Calculated properties

r2SCAN+rVV10 predicts that the reaction O-[C3H9Si]* + TiI4 → O-TiI3* + [C3H9Si]I at a full inhibitor layer of (dimethylamino)trimethylsilane (bound by SiMe3(NMe2) + H* → SiC3H9* + C2H7N; 2.8 per nm²), less one molecule per cell, on amorphous SiO2 with 4.1 OH per nm² (1.45 nm² cell) (remark: one patch of a glass that a learned potential made; the slab has a lower form) has a Bader charge of the reacting O atom at the transition state of -1.49 e, a Bader charge of the reacting Si atom at the transition state of 2.83 e, a Bader charge of the reacting Ti atom at the transition state of 1.84 e and a Bader charge of the reacting I atom at the transition state of -0.50 e.